{"compound": "HfZr2Se3S3", "space_group": "Cm", "method": "N12-SX", "calculated band gap [eV]": 1.36}
{"compound": "SrBe2PAs(100) surface", "space_group": "I4mm", "system": "3.7 Å thick film", "method": "HSE06", "remark": "doubtful: the cells may differ in a second way, such as a distortion that only some of them made, so their differences needn't come from the stated change", "EA [eV]": 2.84}
{"compound": "TiCu2 intermetallic", "space_group": "Cmcm", "method": "WC", "remark": "doubtful: it includes the strain energy of another functional's geometry", "formation enthalpy [eV/atom]": -0.11}
{"compound": "Sr2YSbO6", "space_group": "R-3", "method": "r2SCAN+D3(BJ)-ATM", "formation enthalpy [eV/atom]": -2.99}
{"compound": "CaPtPdGa2 intermetallic", "space_group": "P4/nmm", "system": "(100)-oriented surface, 4.1 Å thick film", "method": "LDA", "electronic density of states near the Fermi level (within about 0.2 eV) [states/eV per atom]": 0.467}
{"compound": "YScO4 (yttrium scandium oxide)", "space_group": "Cm", "method": "PBEsol", "photon energy at which the absorption coefficient reaches 10 μm⁻¹ [eV]": 4.095, "optical reflectance for 589 nm light [%]": 14.94, "index of refraction n for 589 nm light": 2.260, "k at 589 nm": 0.000, "index of refraction n for 193 nm light": 2.610, "k at 193 nm": 1.171}
{"compound": "MnHfAs2O8", "space_group": "I-4m2", "system": "neutral O vacancy (2-fold site), 36-atom cell, from the pure elements", "method": "r2SCAN", "remark": "not the ground state", "defect formation enthalpy ΔH_f [eV]": 2.56}
{"compound": "Ti5Ni3 intermetallic", "space_group": "P4/mmm", "system": "manganese-for-titanium substitution (Mn_{Ti}) (14-fold site), 1 of 20 replaced", "method": "HISS", "remark": "doubtful: the cell isn't fully relaxed", "electronic density of states near the Fermi level (within about 0.4 eV) [states/eV per atom]": 0.592}
{"compound": "PtB (platinum boride)", "space_group": "R-3m", "system": "chlorine-for-boron substitution (Cl_{B}), 1 of 14 replaced", "method": "PBEsol", "electronic density of states near the Fermi level (within about 0.4 eV) [states/eV per atom]": 0.265}
{"compound": "LaZn5Ga2 intermetallic", "space_group": "Immm", "system": "(010)-oriented surface, 14.1 Å thick film", "method": "HSE06", "remark": "doubtful: it includes the strain energy of another functional's geometry", "specific surface energy [J/m²]": 0.99}
{"compound": "ordered InSe0.875S0.125", "space_group": "P3m1", "system": "neutral selenium vacancy (V_{Se}) (site 2 of 7), 48-site supercell, all Δμ = 0 relative to the elemental phases", "method": "SevenNet-l3i5+D3(BJ) (machine-learned potential)", "defect formation enthalpy ΔH_f [eV]": 2.00}
{"compound": "Fe2B2O5", "space_group": "P-1", "system": "neutral oxygen vacancy (V_{O}) (site 5 of 5), 36-site supercell, all Δμ = 0 relative to the elemental phases", "method": "LDA", "remark": "doubtful: it includes the strain energy of another functional's geometry", "defect formation enthalpy ΔH_f [eV]": 6.34}
{"compound": "Rb2TiCl4Br2", "space_group": "I4/mmm", "method": "SevenNet-0+D3(BJ) (machine-learned potential)", "cell volume per atom [Å3/atom]": 28.9}
{"compound": "BaIrAs2 (barium iridium arsenide)", "space_group": "Cmcm", "method": "r2SCAN+D3(BJ)", "formation enthalpy [eV/atom]": -0.85}
{"compound": "ordered Ga0.2Al0.8As0.2Sb0.8", "space_group": "R3m", "method": "PBEsol", "formation enthalpy [eV/atom]": -0.14}
{"compound": "BaAu2AgGa intermetallic", "space_group": "I-4m2", "method": "r2SCAN", "electronic density of states near the Fermi level (within about 0.2 eV) [states/eV per atom]": 0.388}
{"compound": "HfTi4C2N3", "space_group": "C2/m", "method": "PBEsol", "cell volume per atom [Å3/atom]": 10.0}
{"compound": "BSF", "space_group": "Amm2", "method": "r2SCAN+rVV10", "calculated largest gap near E_F [eV]": 2.924, "calculated ε(lowest unoccupied) − ε(highest occupied) [eV]": 2.924}
{"compound": "Ta2Te2Se", "system": "neutral tellurium vacancy (V_{Te}) (site 1 of 2) in a sheet, supercell of 30 atoms", "method": "r2SCAN", "thickness between the outermost atoms [Å]": 4.533, "mean outward displacement of first-shell atoms from the defect site [Å]": -0.004, "greatest distance moved by any host atom [Å]": 0.215}
{"compound": "NaIBr2(11-20) surface", "space_group": "P6_3/mmc", "system": "11.5 Å thick film", "method": "r2SCAN+D3(BJ)", "specific surface energy [J/m²]": 0.19}
{"compound": "Fr2NiF4 (francium nickel fluoride)", "space_group": "I4/mmm", "method": "PBEsol", "remark": "doubtful", "CBM effective mass [m0]": 6.33}
{"compound": "La3CSb(10-10) surface", "space_group": "P6_3/mmc", "system": "12.1 Å thick film", "method": "HISS", "WF [eV]": 3.04}
{"compound": "Ca2PtPd3Ga4 intermetallic", "space_group": "C222", "system": "cadmium-for-gallium substitution (Cd_{Ga}) (site 2 of 3), 1 of 12 replaced", "method": "r2SCAN", "remark": "doubtful: it includes the strain energy of another functional's geometry", "energy of substitution [eV]": 0.56}
{"compound": "ZrTa2NbN4 (zirconium tantalum niobium nitride)", "space_group": "P4mm", "method": "PET-MAD-S 1.6 (machine-learned potential)", "bulk modulus B [GPa]": 263}